DFT results

GeSi (space group No. 156), In at the Si position, 1 of 18 replaced by PBE (remark: doubtful) => ΔE_sub 0.7 eV
AgCu2Ni (space group No. 164), (10-10) face, t_film = 9.2 Å by LDA => computed energy band gap 0.0 eV
ReCoP (space group Pnma), (010) surface, 5.7 Å film by PBE => E_vac − EF 5.1 eV
Li6SbBi (space group R-3m), neutral Sb vacancy, under -0.5% of biaxial strain in the (0001) plane ({111} on the underlying cubic axes), 32-atom cell by PBEsol (remark: doubtful: the moment doesn't fit the electron count, so bands are partly filled on this k-mesh) => cell spin magnetic moment 0.777 μ_B, maximum spin magnetic moment on a single atom 0.006 μ_B